Simulation summary

Q: What does DFT (PBEsol) give for a substitutional As impurity at the S site in BaSeS in Cc, monoclinic (substitution level 1/8)?
A: The net spin moment of the cell is 1 μB and the largest spin moment on one atom is 0.196 μB.

Q: What does DFT (PBEsol) give for a neutral Ga-site vacancy (site 4 of 4) in ordered GaSe$_{0.25}$S$_{0.75}$ in Pm, monoclinic (32-atom simulation cell) (remark: doubtful)?
A: The net spin moment of the cell is 0.215 μB and the largest spin moment on one atom is 0.040 μB.

Task: estimate the DFT (PBE) result for a neutral Nb-site vacancy in niobium(III) nitride in I4$_1$md, tetragonal (36-atom simulation cell) (remark: doubtful: the moment doesn't fit the electron count, so bands are partly filled on this k-mesh).
Answer: net spin moment of the cell 1.14 μB and largest spin moment on one atom 0.082 μB

Task: estimate the DFT (r2SCAN) result for neutral interstitial As in ZB indium monoarsenide (32-atom simulation cell).
Answer: net spin moment of the cell 0.926 μB and largest spin moment on one atom 0.133 μB

Task: estimate the PBEsol+D3 result for a neutral F interstitial in anhydrous beryllium sulfate in I$\bar{4}$, tetragonal (30-atom simulation cell).
Answer: net spin moment of the cell 1 μB and largest spin moment on one atom 0.210 μB

Q: What does DFT (PBE) give for a substitutional Cd impurity at the Al site in ordered Sc$_{0.5}$Al$_{0.5}$N in P3m1, trigonal (16.7% Cd doping)?
A: The net spin moment of the cell is 0.962 μB and the largest spin moment on one atom is 0.191 μB.

Q: What does DFT (PBE) give for a neutral F interstitial in GeSiO4 in C2221 (24-atom cell)?
A: The net spin moment of the cell is 1 μB and the largest spin moment on one atom is 0.205 μB.

Q: What does DFT (PBEsol) give for a substitutional Bi impurity at the Cd site (site 2 of 2) in ordered Mg$_{0.25}$Cd$_{0.5}$Zn$_{0.25}$Se in P1, triclinic (substitution level 1/8) (remark: doubtful: the moment doesn't fit the electron count, so bands are partly filled on this k-mesh)?
A: The net spin moment of the cell is 0.749 μB and the largest spin moment on one atom is 0.211 μB.

Q: What does DFT (r2SCAN) give for a neutral Ga vacancy in CsGaS2-mC16 in C2/c (32-atom cell)?
A: The net spin moment of the cell is 1 μB and the largest spin moment on one atom is 0.338 μB.

Task: estimate the DFT (PBEsol) result for neutral antisite Li on the Nb sublattice in Li$_2$NbBiO$_6$ in R3, rhombohedral (40-atom simulation cell).
Answer: net spin moment of the cell 3.999 μB and largest spin moment on one atom 0.566 μB

Q: What does DFT (PBE) give for a neutral H interstitial in Ag$_3$CuI$_4$ in P$\bar{4}$3m, cubic (32-atom simulation cell) (remark: doubtful: the moment doesn't fit the electron count, so bands are partly filled on this k-mesh)?
A: The net spin moment of the cell is 0.838 μB and the largest spin moment on one atom is 0.101 μB.

Task: estimate the LAK result for a neutral Mg-site vacancy (site 2 of 3) in Mg$_5$CdO$_6$ in C2/m, monoclinic (36-atom simulation cell).
Answer: net spin moment of the cell 2 μB and largest spin moment on one atom 0.205 μB